First-principles data

## wurtzite GaN with Sr on 12.5% of the cation sites and Zr on 12.5% of the cation sites, stress-free, one quasi-random Ga36Sr6Zr6N48 cell, single domain
LDA results
remark: not checked against measurements
C11: 249 GPa
C12: 124 GPa
C13: 109 GPa
C33: 255 GPa
C44: 63 GPa

## AlCl2I on Al-terminated Al3Ti(110)
optB88-vdW//rev-vdW-DF2 results
remark: the same calculation in rev-vdW-DF2 missed its lab check on binding energies
harmonic Gibbs free energy of adsorption at 10 Pa and 200 °C: -0.83 eV
harmonic Gibbs free energy of adsorption at 10 Pa and 300 °C: -0.56 eV
harmonic Gibbs free energy of adsorption at 10 Pa and 400 °C: -0.30 eV

## CH3 adsorbed on a free monolayer of MoS2, coverage 0.72 per nm², intact
r2SCAN+rVV10 results
remark: not checked against measurements; the gap nearly closes, so it's sensitive to the cell and method
ΔE_ads (negative means binding): -0.23 eV

## Ru/1H-TaS2 monolayer with one upper-face S monovacancy (one Ru atom, no substrate), where it lands from above
rev-vdW-DF2 results
electrons lost by Ru according to Bader charge analysis: -0.47 e
Hirshfeld atomic spin moment, Ru: 0.00 μB
total magnetic moment: 0 μB
shortest ruthenium–tantalum distance: 2.47 Å

## Ca2Ni12As7 [P-6], r2SCAN structure
LAK results
ballistic conductance per unit area across the (0001) plane: 0.606 ×10¹⁵ S/m²
ballistic conductance per unit area across the (10-10) plane: 0.301 ×10¹⁵ S/m²
ballistic conductance per unit area across the (11-20) plane: 0.298 ×10¹⁵ S/m²
ballistic conductance per unit area across the (10-11) plane: 0.564 ×10¹⁵ S/m²

## gaseous GeCl(py), name: chloro(pyridine)germanium
ωB97M-V//ωB97X-D3(BJ) results
remark: not checked against measurements; spin-contaminated
adiabatic electron affinity (EA_a): 0.89 eV

## D0a NbPt3, r2SCAN structure, axes a < c < b
PBEsol + Boltzmann transport with a constant mean free path results
remark: the same calculation in r2SCAN missed its lab check; so anisotropic that a polycrystal's value can lie far from the mean
apparent carrier conc. n_Hall at 295 K (from magnitude of avg. R_H): 2.07 ×10²² cm⁻³
Hall-effect mobility at 295 K per nm of carrier mean free path: 2.05 cm²/(V s)

## InGaZnO4 [P2/m], P on O's site, with its cations ordered, on the O site with 3 In + 1 Zn neighbours at a mean 2.12 Å, net spin 1 μB at charge +4 and 0 μB at charge +3
r2SCAN + one-dimensional multiphonon theory with HSE06 coupling results
remark: it has rearranged away from the named sites; one charge is never the lowest (negative U); an unsure charge correction; one vibration describes it poorly; from an extrapolated curve; near or past the s-wave limit, so it only shows fast capture; such values missed their lab check badly, and real capture can be far faster
direct multiphonon-emission cross section for conduction-band electron capture at 300 K, q = +4: 2.2e-11 cm²

## surface-fluorinated monoclinic HfO2(-111) (F areal density 18.3 nm⁻²), one impact of a neutral 25 eV H atom, incident along the normal, aimed at a point 0.1 Å from the highest Hf atom, on a line that passes 0.54 Å from F 1.8 Å above the top and 0.10 Å from Hf at the top, slab at 0 K, depths below the host's highest atom, negative above it
r2SCAN molecular dynamics results
remark: one trajectory, not a mean
depth of the impinging particle after 0.1 fs of simulation time: -4.54 Å
depth of the impinging particle after 1 fs of simulation time: -3.91 Å
depth of the impinging particle after 2 fs of simulation time: -3.28 Å
depth of the impinging particle after 2.9 fs of simulation time: -2.65 Å
depth of the impinging particle after 3.9 fs of simulation time: -2.03 Å
depth of the impinging particle after 4.9 fs of simulation time: -1.52 Å

## amorphous In-Ga-Zn-O (In:Ga:Zn = 5:1:6), Zn atom (bonded to 4 O; 3.66 Å from the defect) at interstitial H (charge -1; as H on metal; nearest metals In at 2.1 Å, In at 2.2 Å, In at 2.2 Å, In at 2.9 Å and Zn at 2.9 Å)
r²SCAN results
remark: such values missed their lab check; a learned potential made the glass; usually not the lowest form at this charge
nuclear quadrupole coupling constant C_Q of ⁶⁷Zn: -13.3 MHz
EFG tensor asymmetry: 0.76

## clean Mo(110), ordered monolayer of the amine C18H39N (R-NH2 → RNH2*, R = octadecyl), 4.77 molecules per nm², 1 per cell
rev-vdW-DF2 results
remark: this kind of calculation missed its lab check
monolayer thickness d between the uppermost atoms of the uncoated substrate and of the molecules, neglecting H: 22.1 Å

## the reaction (Cp)* → CHCHCHCHCH* on Ru(10-11)
RPBE//rev-vdW-DF2 results
remark: not checked against measurements
reaction energy at infinite separation of the adsorbed species: -0.07 eV